Simulation summary

Y2ScNi2 in R-3, No. 148, H at an interstitial site; r2SCAN meta-GGA; H binding energy (one added atom): 0.98 eV; ΔV on adding one H atom: -2.3 Å^3; change in total magnetic moment of the cell on adding one H atom: 0.00 μ_B
(010) Yb3SiO surface in Pnma, No. 62; r2SCAN+rVV10; vacuum work function: 2.8 eV
CsGaS2-mC16 in C2/c; r2SCAN meta-GGA; ε_∞ (r2SCAN): 3.67
SnSiO4 in Cmcm; r2SCAN+rVV10; ΔE_f: -2.4 eV/atom